compound	space group	case	theory	remark	result
Mn5Si3-type Y$_{5}$Si$_{3}$	-	cell and coordinates from the r²SCAN meta-GGA	HSE06 + Boltzmann transport with a constant mean free path	not checked against measurements	transverse orbital magnetoresistance Δρ/ρ at Bλ = 100 T nm (averaged over three axes) 2.1 %; transverse orbital magnetoresistance Δρ/ρ at Bλ = 1000 T nm (averaged over three axes) 37 %; ordinary (orbital) longitudinal magnetoresistance averaged over three axes at a field–mean-free-path product of 100 T nm 0.87 %; ordinary (orbital) longitudinal magnetoresistance averaged over three axes at a field–mean-free-path product of 1000 T nm 11 %
P21/c Hf$_{0.5}$Zr$_{0.5}$O$_{2}$ with 3.12% of the cations replaced by Ca, charge-balanced by O vacancies at 1.56% site concentration	-	zero stress, one Zr$_{16}$Hf$_{15}$CaO$_{63}$ special quasirandom structure (SQS)	r2SCAN+rVV10	-	⟨ε^S⟩, static relative permittivity 18.3; lowest eigenvalue of the clamped static dielectric tensor 15.2; middle principal static relative permittivity at fixed strain 19.2; largest principal low-frequency dielectric constant, clamped (fixed strain) 20.5
(0001) face of wurtzite-structure ZnO after hydroxylation, carrying 5.6 OH bridges per nm²	-	Cl atom (bonded to Zn of the surface) of reacted AlMe2Cl (split into C2H6Al (on O) and Cl (on Zn)), coverage = 0.92/nm2	PBEsol ΔSCF on r2SCAN+rVV10 geometries	not checked against measurements; the slab has an unscreened polarization field; other products may be lower	core-level Cl 2p3/2 binding-energy shift (relative to Cl bonded to Al in gaseous AlMe2Cl) -3.73 eV
amorphous Si3N4 with 4.3 NH2 and 4.3 NH per nm²	-	reaction N-H* + MoCl5 → N-MoCl4* + HCl at a full inhibitor layer of pinacolborane (bound by HBpin + H* → BC6H12O2* + H2; 1.7 per nm²), 1.16 nm² cell	optB88-vdW//r2SCAN+rVV10	not checked against measurements; its edge-sharing tetrahedra may be unusually reactive; one patch of a glass that a learned potential made; other bonds change too; the slab has a lower form	energy of the adsorbed products relative to the separated reactants -1.12 eV; reaction energy between isolated reactants and isolated products -0.53 eV
clean TiN(100) vs. a-SiO$_{2}$ with 4.1 OH/nm²	-	initial uptake of tricarbonyl(trimethylenemethane)ruthenium after the inhibitor trimethoxy(propyl)silane (100 Pa; a full layer wherever it stays), precursor partial pressure 10 Pa	transition-state theory on optB88-vdW//r2SCAN+rVV10 (no better than guessing on published processes)	r2SCAN+rVV10 missed its lab check on sticking probabilities; first steps on ideal surfaces, not a film's selectivity; one patch of a glass that a learned potential made; the limits are for a further step that takes 1 s or no time; the reference surface relaxed to a lower form; the slab has a lower form; this approach missed its lab check on selectivity	lower limit of log10 of the uptake rate on TiN(100) over that on SiO$_{2}$ at 150 °C -13.6; lower limit of log10 of the uptake rate on TiN(100) over that on SiO$_{2}$ at 250 °C 11.3; lower limit of log10 of the uptake rate on TiN(100) over that on SiO$_{2}$ at 350 °C 7.6; upper estimate of the log10 relative uptake rate, TiN (100) versus SiO$_{2}$, at 150 °C -0.6; upper estimate of the log10 relative uptake rate, TiN (100) versus SiO$_{2}$, at 250 °C 15.5; upper estimate of the log10 relative uptake rate, TiN (100) versus SiO$_{2}$, at 350 °C 12.9
rhombohedral InGaZnO$_{4}$ (R3m) with Ge substituting for 25% of the In (3.1×10²¹ dopants per cm³)	-	gallium and zinc occupying different crystal layers, neutral dopant superlattice, r2SCAN cell parameters of the undoped host, SOC excluded	TASK on r2SCAN geometries	not checked against measurements	calculated E$_{C}$ − E$_{V}$ of the undoped host 2.669 eV
eta-Sn$_{4}$Au	#68	r2SCAN-optimized geometry with lattice parameters c < a < b	r2SCAN	-	areal ballistic conductance for transport normal to the (111) plane 0.528 ×10¹⁵ S/m²
a-InGaZnO$_{4}$ (cooling rate 270 K/ps)	-	O atom (bonded to 1 In, 1 Ga and 1 Zn; 2.69 Å from the defect) at an O vacancy holding one H (charge -1; as H on metal; the missing O was bonded to 1 In, 1 Ga and 2 Zn; nearest metals Ga at 1.9 Å, Zn at 2.1 Å, In at 2.3 Å, Ga at 2.4 Å and Zn at 2.5 Å)	HSE06 on r2SCAN geometries	such values missed their lab check; a learned potential made the glass; metals trap two of the electrons, and in HSE06 such forms are almost never as stable as charge +1	¹⁷O quadrupolar coupling constant C_Q 5.45 MHz
gas-phase formation of Al(C$_{2}$H$_{5}$)$_{2}$I and C$_{2}$H$_{6}$ from Al(C$_{2}$H$_{5}$)$_{3}$ and HI by protonolysis	-	-	ωB97M-V//ωB97X-D3(BJ)	this method missed its lab check on activation energies	activation enthalpy at 298 K relative to the separated reactants on the singlet surface -3.9 kJ mol⁻¹
an isolated pair of neutral Cu and Pb atoms	-	lowest electronic state found, classical scattering by the repulsive part of the potential, by centre-of-mass energy	scalar-relativistic r2SCAN	not checked against measurements	diffusion cross section at 100 eV 4.71 Å²; diffusion cross section at 300 eV 3.07 Å²; diffusion cross section at 1000 eV 1.73 Å²; diffusion cross section at 3000 eV 0.959 Å²
CH$_{3}$CH$_{2}$CH$_{3}$_ads on molybdenum (110)	-	-	detailed balance with unit sticking on r2SCAN+rVV10//rev-vdW-DF2	the same calculation in rev-vdW-DF2 missed its lab check on binding energies	lg(k$_{des}$/s⁻¹) at T = 200 °C 10.5; lg(k$_{des}$/s⁻¹) at T = 300 °C 11.2; lg(k$_{des}$/s⁻¹) at T = 400 °C 11.7
cubic CaF$_{2}$	-	$\mathrm{V_{F}}$, ground-state configuration in each charge state	HSE06	not checked against measurements	(0/-) defect level above the top of the valence band 8.49 eV; d(E$_{T}$ − E$_{V}$)/dp, 0/-1 level 53 meV/GPa; pressure coefficient of the (0/-1) transition level relative to the conduction band, as depth below the CBM 23 meV/GPa
gaseous Ta(O)Me2	-	name: dimethyloxotantalum	ωB97M-V//ωB97X-D3(BJ)	-	energy of the optimised cation relative to the vertically ionised molecule -0.46 eV; energy change of the anion on relaxation from the neutral geometry -0.16 eV
C on Te's site in free-standing monolayer GaTe	-	-	HSE06	such values missed their lab check	(0/-) defect level above the top of the valence band 1.08 eV; (0/-) defect level below the bottom of the conduction band 1.09 eV; Fermi-level position of the 0/-1 charge-state transition, with the vacuum level as zero -4.65 eV; (-/2-) defect level above the top of the valence band 2.67 eV; (-/2-) defect level below the bottom of the conduction band -0.49 eV; Fermi-level position of the -1/-2 charge-state transition, with the vacuum level as zero -3.06 eV
gaseous Sb(OH)2	-	name: dihydroxoantimony	ωB97X-D3(BJ)	-	Sb–O distance (center to ligand) 1.960 angstrom; ∠O–Sb–O 97 degrees
Sn adatom on free-standing 1H-MoSe$_{2}$ monolayer with a Mo monovacancy	-	relaxed adsorption geometry	r2SCAN+rVV10	this method missed its lab check	distance from the sheet's mid-plane 2.93 angstrom
gas-phase reaction GeMe(OH)3 → GeMe(OH)2 + OH	-	-	a collision-limit estimate on CCSD(T)//PBE0-D3(BJ)	not checked against measurements	log10(k∞,max/s⁻¹) at 200 °C -31.3; log10(k∞,max/s⁻¹) at 300 °C -22.6; log10(k∞,max/s⁻¹) at 400 °C -16.5
gaseous MoBr2(CO)3	-	name: dibromotricarbonylmolybdenum	ωB97M-V without VV10//ωB97X-D3(BJ)	a ground state's spin is unsure	permanent dipole moment 1.34 D
pair of neutral Be and Ag atoms in vacuum	-	lowest state identified, atoms colliding head-on, vs. initial relative kinetic energy	scalar-relativistic r2SCAN	not checked against measurements	minimum internuclear distance at a collision energy of 1 eV 1.579 angstrom; minimum internuclear distance at a collision energy of 3 eV 1.457 angstrom; minimum internuclear distance at a collision energy of 10 eV 1.245 angstrom; minimum internuclear distance at a collision energy of 30 eV 1.018 angstrom; minimum internuclear distance at a collision energy of 100 eV 0.777 angstrom; minimum internuclear distance at a collision energy of 300 eV 0.557 angstrom
TaSi$_{2}$	#180	Si-rich by 0.2 at.%	r2SCAN + dilute-defect thermodynamics	this method missed its lab check on diffusion in compounds; a lower path may exist	effective E$_{a}$ of diffusion by the Ta vacancy mechanism at 300 °C, basal plane, sum of formation and migration energies 5.51 eV; effective activation energy for diffusion in the basal plane via the Si antisite-vacancy pair at 300 °C (formation + migration) 4.98 eV; effective E$_{a}$ of diffusion by the divacancy mechanism at 300 °C, basal plane, sum of formation and migration energies 5.92 eV; E$_{a}$,eff(Ta_i, basal, 300 °C), formation + migration 9.92 eV
monoclinic HfO2(001) on amorphous SiO2	-	O atom (bonded to 1 Si at 1.65 Å and 2 Hf at 2.09 to 2.12 Å; 2.4 Å from the defect's centre; 0.2 Å into the monoclinic HfO2 from the interface) at an O vacancy (charge 0; 2.6 Å into the monoclinic HfO2 from the interface) in a stack	PBEsol ΔSCF on HSE06 geometries	atoms' shifts narrowly missed their lab check; one small model of the interface	O 1s binding energy shift with respect to the same atom without the defect 0.09 eV; O 1s chemical shift due to initial-state effects, relative to the same atom in the defect-free system 0.26 eV; final-state contribution to the O 1s core-level shift relative to the same atom without the defect -0.17 eV
SnPd$_{2}$	#62	DFT-r2SCAN optimised structure, b$_{0}$ < a$_{0}$ < c$_{0}$	r2SCAN+SOC + Boltzmann transport with a constant relaxation time	the same calculation in r2SCAN missed its lab check on Hall coefficients for a constant mean free path; a component's sign depends on the scattering that is assumed	ordinary Hall coefficient for B ∥ a and ω$_{cτ}$ ≪ 1 at 295 K (R$_{H}$ < 0 for electrons) 0.793 ×10⁻¹⁰ m³/C; low-field Hall coefficient R$_{0}$ for H ∥ b at T = 295 K -3.03 ×10⁻¹⁰ m³/C; initial slope dρ_H/dB of the ordinary Hall resistivity at 295 K for B ∥ c (negative if electron-like) 2.01 ×10⁻¹⁰ m³/C; directional mean of the ordinary Hall coefficient for ω$_{cτ}$ ≪ 1 at 295 K (R$_{H}$ < 0 for electrons) -0.076 ×10⁻¹⁰ m³/C
the reaction AlCl3* + NiCl2* → AlCl4* + NiCl* on Al/Ni-terminated NiAl(110)	-	-	harmonic transition-state theory on r2SCAN+rVV10//rev-vdW-DF2	the same calculation in rev-vdW-DF2 missed its lab check on barriers; only an estimate, as no saddle converged; further bonds break past the saddle	log10 of the forward rate constant in site⁻¹ s⁻¹ at 200 °C and unit coverages 5.7; log10 of the forward rate constant in site⁻¹ s⁻¹ at 300 °C and unit coverages 7.1; log10 of the forward rate constant in site⁻¹ s⁻¹ at 400 °C and unit coverages 8.0; log10 of the reverse reaction rate per site in s⁻¹ at unit coverages and 300 °C 13.1
unsupported 5-cation-layer Hf$_{0.5}$Zr$_{0.5}$O$_{2}$ (101) slab cleaved from the tetragonal P42/nmc phase	-	Miller indices referred to a 3.6 × 3.6 × 5.2 Å cell, alternating Hf and Zr planes, 6 H$_{2}$O adsorbed per 45 Å² cell on each surface	r2SCAN+rVV10	not checked against measurements; some molecules are loosely bound and turn easily; sensitive to the arrangement of H	cation Bader charge averaged over cation layer 1 (layer 1 at the face with the higher vacuum level) 2.68 e; cation Bader charge averaged over cation layer 2 (layer 1 at the face with the higher vacuum level) 2.68 e; cation Bader charge averaged over cation layer 3 (layer 1 at the face with the higher vacuum level) 2.68 e; cation Bader charge averaged over cation layer 4 (layer 1 at the face with the higher vacuum level) 2.68 e; cation Bader charge averaged over cation layer 5 (layer 1 at the face with the higher vacuum level) 2.68 e
pristine Cu(111)	-	full inhibitor layer of CF3COOH (bound by CF3COOH → C2O2F3* + ½ H2), 1.48 nm² surface unit cell, packing density 6.1 molecules/nm²	rev-vdW-DF2//r2SCAN+rVV10	r2SCAN+rVV10 missed its lab check on layers' densities and losses	average ΔE of reaction per molecule -0.62 eV; reaction energy of putting back the most weakly held molecule -0.55 eV
a regular Hf-O bond near the interface of HfO2/nitrided SiO2 on Si(001)	-	1.1 Å into the amorphous SiO2 from interface 2, the first interface of SiO2 with HfO2, total charge 0, reaction: Hf-O + H2O → Hf-OH + H-O	HISS	one path at one site in one model; no saddle lies above both ends; not checked against measurements	forward activation energy 2.18 eV
free-standing (111) slab of polar orthorhombic (Pca21) HfO$_{2}$ with 2 cation layers	-	top and bottom surfaces each with 4 adsorbed H$_{2}$O per 45 Å² cell, polar direction c	LDA on r2SCAN+rVV10 geometries	not checked against measurements; some molecules are loosely bound and turn easily; sensitive to the arrangement of H	vacuum-level shift on going from the negatively to the positively polarised face -0.28 eV
amorphous ternary oxide containing indium and gallium in a mole ratio of 1 to 1	-	O atom (of a hydroxyl; neighbours In at 2.26 Å (which has 6 O), In at 2.28 Å (5 O), In at 2.33 Å (6 O); H at 0.980 Å; 0.98 Å from the defect) at interstitial H (charge +1; as a hydroxyl; nearest metals In at 2.7 Å, In at 2.7 Å, Ga at 2.8 Å, In at 2.8 Å and In at 2.9 Å)	HSE06 on r2SCAN geometries	such values missed their lab check; a learned potential made the glass; includes a lasting rearrangement of the glass	¹⁷O quadrupolar coupling constant C_Q -5.31 MHz; electric-field-gradient (EFG) asymmetry η 0.30
a-HfO$_{2}$/a-Al$_{2}$O$_{3}$ stack	-	O atom (bonded to 2 Al at 1.85 to 2.04 Å and 1 Hf at 2.19 Å; 2.3 Å from the defect's centre; 1.2 Å into the amorphous Al2O3 from the interface) at an O vacancy (charge +2; 0.5 Å into the amorphous Al2O3 from the interface) in a stack	HSE06 ΔSCF	atoms' shifts narrowly missed their lab check; one small model of the interface; includes a wider rearrangement of the stack; the band offset between the layers probably has the wrong sign	O 1s core-electron binding energy shift (ΔCEBE), zeroed at the interior average of the amorphous HfO$_{2}$ film without the defect 1.85 eV
the reaction CH3CH* → CH2CH* + H* on Si-terminated tetragonal WSi2(112)	-	-	optB88-vdW//rev-vdW-DF2	the same calculation in rev-vdW-DF2 missed its lab check; the surface itself rearranges	barrier height from the adsorbed reactant to the transition state 1.14 eV
pair of neutral He and Na atoms in vacuum	-	lowest state found, referenced to the free atoms	scalar-relativistic LDA	not checked against measurements	energy relative to the separated atoms at R = 1.2 Å 4.081 eV; energy relative to the separated atoms at R = 1.3 Å 2.648 eV; energy relative to the separated atoms at R = 1.4 Å 1.741 eV; energy relative to the separated atoms at R = 1.5 Å 1.168 eV; energy relative to the separated atoms at R = 1.6 Å 0.804 eV; energy relative to the separated atoms at R = 1.8 Å 0.423 eV
CH$_{2}$-bridged OSG (SiCOH) with CH$_{2}$ at 25% of the bridging sites (modeled as Si$_{32}$C$_{16}$O$_{48}$H$_{32}$)	-	one CO2 molecule	r2SCAN on r2SCAN+rVV10 geometries	not checked against measurements; the glass is a bond-switching model; in some cells a lower path may be missing	median permeation barrier over 5 cells (highest point on the lowest-barrier path through the glass, relative to the free gas) 0.68 eV; overall diffusion barrier along the optimal minimum-energy path (MEP) through the glass, referenced to the lowest-energy site (5-cell median) 0.84 eV